We ran GGA-PBEsol on Ti3Si (Fm-3m) and found that its elastic constant C12 is 131.4 GPa, its elastic constant C44 is 72.83 GPa, its highest spin moment of any atom is 0.810 μ_B, its ν (Hill average) is 0.375, its longitudinal acoustic velocity (polycrystalline average) is 6.367 km s⁻¹ and its polycrystalline transverse sound velocity is 2.850 km s⁻¹.

When CrIr3 (Pm-3m) is calculated with r2SCAN meta-GGA, the elastic constant C12 is 208.2 GPa, the elastic constant C44 is 261.5 GPa, the highest spin moment of any atom is 2.478 μ_B, the ν (Hill average) is 0.222, the longitudinal acoustic velocity (polycrystalline average) is 5.651 km s⁻¹ and the polycrystalline transverse sound velocity is 3.377 km s⁻¹.

When SrCrF6 (R-3m) is calculated with DFT-LDA, the elastic constant C12 is 77.07 GPa, the elastic constant C13 is 52.21 GPa, the elastic constant C33 is 189.4 GPa, the elastic constant C44 is 29.72 GPa, the ν (Hill average) is 0.322 and the longitudinal acoustic velocity (polycrystalline average) is 5.688 km s⁻¹.

We ran GGA-PBEsol on NbCo2Pt (P4/mmm) and found that its elastic constant C12 is 199.1 GPa, its elastic constant C13 is 190.5 GPa, its elastic constant C33 is 383.4 GPa, its elastic constant C44 is 183.1 GPa, its highest spin moment of any atom is 0.451 μ_B and its ν (Hill average) is 0.266.